Simulation summary

At the r2SCAN level, brianite (Na2CaMg(PO4)2) shows a Vzz at the Ca nucleus of -1.91 ×10²¹ V/m², an EFG asymmetry parameter η at the Ca site of 0.53, a Ca NQCC (absolute value) of 1.88 MHz, a highest nuclear quadrupole resonance frequency of calcium of 0.392 MHz, a Vzz at the Mg nucleus of -0.78 ×10²¹ V/m² and an EFG asymmetry parameter η at the Mg site of 0.22.